First-principles data

Task: estimate the HSE06 on r2SCAN geometries result for Te-doped 4H-SiC (P6₃mc, 3.0×10²¹ cm⁻³, 6.25% of Si sites substituted) (neutral dopants periodically arranged on quasi-cubic sites (4 C neighbors, Cs symmetry), undoped lattice constants from r2SCAN, SOC omitted) (remark: not checked against measurements; its carriers are neither clearly free nor bound).
Answer: shift on doping of the lowest level into which the valence band edge splits -0.209 eV, spectral weight of the lowest level into which the valence band edge splits 13 %, shift on doping of the second-lowest level into which the valence band edge splits -0.121 eV and spectral weight of the second-lowest level into which the valence band edge splits 78 %

Q: What does LAK on r2SCAN geometries give for heavily bismuth-doped ZnO (P63mc, 6.25% of the zinc replaced, 2.6×10²¹ dopant atoms/cm³) (neutral dopants arranged periodically, fixed undoped r2SCAN cell, without spin-orbit interaction) (remark: not checked against measurements)?
A: The shift on doping of the lowest level into which the valence band edge splits is -0.576 eV, the spectral weight of the lowest level into which the valence band edge splits is 11 %, the shift on doping of the second-lowest level into which the valence band edge splits is 0.055 eV and the spectral weight of the second-lowest level into which the valence band edge splits is 75 %.

Task: estimate the TASK on r2SCAN geometries result for InAlP2:Si (space group P-4m2) with Si substituting 6.25% of P, [Si_P] = 1.4×10²¹ cm⁻³ (atomically ordered alloy, neutral dopants on a regular lattice, r2SCAN cell of the dopant-free crystal, SOC off) (remark: not checked against measurements).
Answer: shift on doping of the lowest level into which the valence band edge splits -0.404 eV, spectral weight of the lowest level into which the valence band edge splits 13 %, shift on doping of the second-lowest level into which the valence band edge splits 0.261 eV, spectral weight of the second-lowest level into which the valence band edge splits 42 %, shift on doping of the third-lowest level into which the valence band edge splits 0.406 eV and spectral weight of the third-lowest level into which the valence band edge splits 36 %